First-principles data

1. KBe2F5 (C2): hybrid DFT (HSE06) lattice constant a 8.067 Å, lattice constant b 4.505 Å, lattice constant c 6.073 Å, density 2.294 g/cm³, mean distance to the nearest neighbour 1.674 Å, β of the conventional cell 93.80 °
2. TiIrCoCu (F-43m): vdW-DF2 density of states within about 0.2 eV of the Fermi level 1.131 states/eV per atom, mean Fermi velocity 2.153 10⁵ m/s, largest spin moment on one atom 0.493 μB
3. hexagonal ScAgZn4 (P6_3mc): DFT (LDA) (remark: doubtful: it includes the strain energy of another functional's geometry) formation energy -0.21 eV/atom
4. Al4N2AsSb (P3m1): DFT (PBEsol) volume 15.9 Å³/atom
5. rhombohedral Sb8Se9 (R-3m), -1% biaxial strain in the (0001) plane: r²SCAN+D3(BJ) energy relative to the unstrained cell 1.559 meV/atom, mean in-plane stress, positive in tension -0.909 GPa
6. trigonal KNaMnCl6 (P312): SCAN+rVV10 (remark: doubtful) electron effective mass 3.63 m_e
7. orthorhombic Ni8Al2P (Immm): DFT (PBEsol) volume 11.1 Å³/atom
8. monoclinic Sb2Ga2SSe5 (Cm), -0.75% uniaxial strain along [001]: HSE06+D3 calculated smallest direct gap 1.090 eV, energy relative to the unstrained cell 0.317 meV/atom, uniaxial stress, positive in tension -0.467 GPa
9. rhombohedral CdHg3Zn3S7 (R3m): Stillinger-Weber (force field) volume 22.7 Å³/atom
10. FePd2Ni6 (C2/m): DFT (PBEsol) lattice constant a 10.75 Å, lattice constant b 3.564 Å, lattice constant c 5.704 Å, density 9.939 g/cm³, mean distance to the nearest neighbour 2.464 Å, β of the conventional cell 108.4 °
11. monoclinic Li2C2N2SeS (Pm): PET-MAD-S 1.6 (machine-learned potential) bulk modulus 16 GPa
12. Ti2W3Ni (C2), at 2 GPa: hybrid DFT (HSE06) calculated band gap 0.00 eV
13. CsCl-type RhIn, +1.5% biaxial strain in the (001) plane: DFT (PBEsol) density of states within about 0.2 eV of the Fermi level 0.523 states/eV per atom, mean Fermi velocity 4.186 10⁵ m/s, energy relative to the unstrained cell 0.647 meV/atom, mean in-plane stress, positive in tension 1.762 GPa
14. tetragonal LiCu2SbS4 (I-42m): PET-MAD-S 1.6 (machine-learned potential) volume 20.1 Å³/atom
15. tetragonal Ag2UF8 (I4/mmm): MGGAC (remark: doubtful) electron effective mass 3.50 m_e
16. Ni3Co4Al (P4/mmm), on the lattice of Ti3Co4Al: SCAN magnetic moment 1.19 μB/atom